At the r2SCAN+rVV10 shifted to the HSE06 gap level, Na2 Np1 Sb1 Se4 (P2/m) shows a refractive index at long wavelengths of 2.79, an electronic permittivity of 7.77, a refractive index at 589 nm of 3.22, a birefringence at long wavelengths of 0.340, a birefringence at 589 nm of 0.752 and an onset of direct absorption at 1 per μm of 1.95 eV.